Computed values

[DFT (LDA)] trigonal Ba2CaS3 (P-3m1): calculated minimum direct energy gap = 2.237 eV